First-principles data

Q: What does DD-PBE0 on HSE06 geometries give for an oxygen vacancy defect (VO) in c-In$_{2}$O$_{3}$ (charge +1, spin 1/2, about C1 symmetry, nucleus: In with 6 O at 2.17 to 2.28 Å, 3.36 Å from the atom with the most spin) (remark: probably depends on the cell's size)?
A: The ¹¹⁵In nuclear quadrupole coupling constant is 174 MHz and the ∫(ρ↑ − ρ↓) dV over the atom's Voronoi cell is 0.007 electrons.

Q: What does HSE06 give for W on In's site next to a vacancy of In in InGaZnO4 (space group P2/m) (Ga and Zn ordered in rows, charge +1, spin 1/2, on the In site with 6 O at a mean 2.19 Å and the In site with 6 O at a mean 2.19 Å, about C1 symmetry, nucleus: In with 6 O at 2.12 to 2.25 Å, 2.22 Å from the atom with the most spin)?
A: The ¹¹⁵In nuclear quadrupole coupling constant is 161 MHz, the η$_{Q}$ is 0.51, the ∫(ρ↑ − ρ↓) dV over the atom's Voronoi cell is -0.005 electrons, the PAW-sphere s spin population of the atom is -0.004 electrons and the PAW-sphere p spin population of the atom is -0.005 electrons.